## InGaZnO4 quenched into the amorphous state at 270 K ps⁻¹, O atom (bonded to 1 In and 2 Ga; 3.41 Å from the defect) at interstitial H (charge +1; as a hydroxyl; nearest metals Ga at 2.4 Å, Zn at 2.6 Å, Ga at 2.6 Å, In at 2.7 Å and In at 2.7 Å)
r²SCAN results
remark: such values missed their lab check; a learned potential made the glass
¹⁷O quadrupole coupling constant (C_Q): 5.90 MHz
electric field gradient asymmetry parameter: 0.57